Within DFT (r2SCAN), a Ga atom (bonded to 4 O; 3.06 Å from the defect) at an O vacancy (charge 0; the missing O was bonded to 2 In and 1 Ga; nearest metals In at 1.7 Å, In at 2.1 Å, Ga at 2.4 Å, Ga at 3.1 Å and Ga at 3.4 Å) in amorphous InGaZnO4 quenched at 270 K/ps (remark: such values missed their lab check; a learned potential made the glass; the structure isn't a minimum in HSE06) is found to have a quadrupole coupling C_Q of ⁷¹Ga of 15.9 MHz and a field-gradient asymmetry η of 0.42.